At the r2SCAN level, the orthorhombic Bi2Se3(100) surface (film 11.7 angstroms in thickness) (remark: doubtful: it includes the strain energy of another functional's geometry) shows a surface energy per unit area of 0.1 J/m2.
According to BLYP, the point defect V_Ag× in L21 AuAgZn2 (32-site supercell, all Δμ = 0 relative to the elemental phases) (remark: doubtful: it includes the strain energy of another functional's geometry) has an E_f of -0.6 eV.
At the PBEsol level, the hcp Cu(10-11) surface (film 5.9 angstroms in thickness) shows a work function of 4.8 eV. In the lab, Cu (Fm-3m) shows a work function of 4.5 eV (approximate value).
According to r2SCAN, the (100) surface of γ-P3N5 (Imm2) (3.9 Å film) has an electron affinity of 5.0 eV.